Simulation summary

Task: estimate the PBEsol result for GaZn3Sr4 (space group Pmm2).
Answer: θD from the mean sound velocity 180.4 K